{"formula": "bare Pt(111)", "case": "surface Pt atom (bonded to 9 Pt, and to C and Co of the adsorbate; 0.2 Å above the adsorbate-free surface's top heavy atom) beside the adsorbed product of the step Co(C5H5)(CO)* → Co(C5H5)* + CO* (earlier: CoCp(CO)2 dissociates at its bond to CO), coverage 0.94 per nm²", "xc": "r2SCAN ΔSCF on r2SCAN+rVV10 geometries", "remark": "its lab check passed, but had no case like this; the program warned about the relaxation's electronic state; the product may have lower forms", "Pt 4f7/2 BE (vs. EF, one-point calibration to experiment) [eV]": 71.41, "Pt 4f7/2 binding energy shift relative to the substrate peak [eV]": 0.35, "initial-state component of the Pt 4f7/2 binding energy shift with respect to the substrate line [eV]": -0.02, "core-hole screening contribution to the Pt 4f7/2 BE shift relative to the substrate signal [eV]": 0.37}